PBEsol on HSE06 bands + spin-orbit coupling gives tetragonal AlBP2 (P-4m2, #115) (-2.25% equibiaxial strain in (110)) an isotropically averaged electron mobility μ_e at 300 K of 630.6 cm²/Vs, an average electron mobility in the strained plane at 300 K of 600.5 cm²/Vs, a μ_e at 300 K (⊥ strained plane) of 690.9 cm²/Vs, a directionally averaged hole mobility at 300 K of 1063 cm²/Vs, an average hole mobility in the strained plane at 300 K of 1066 cm²/Vs and a component of the hole mobility tensor normal to the strained plane at 300 K of 1055 cm²/Vs.